Within r²SCAN+SOC, SrZnGa₄ [P6/mmm] is found to have a density of electronic states g(E) within roughly 0.2 eV on either side of the Fermi level of 0.401 states/eV per atom.
W₅Al [P4/mmm] was studied in LAK, where its density of electronic states g(E) within roughly 0.2 eV on either side of the Fermi level equals 0.868 states/eV per atom.